DFT results

When La_Hf in ordered Hf0.5Zr0.5O2 (space group Pc) (net spin moment: 1 μB for charge 0, 0 μB for charge -1) is calculated with HISS (remark: the same atoms are lower as another defect; such barriers missed their lab check, and real ones can be far lower), the classical capture barrier from the configuration-coordinate curves (electron capture at charge 0) is 2.36 eV.